LaPd7As2 (100) surface (I4/mmm, No. 139), 4.1 Å film
functional: r2SCAN meta-GGA
⟨d_NN⟩: 2.546 Å
geometric slab thickness excluding atomic radii: 2.753 Å
minimum interatomic distance: 2.445 Å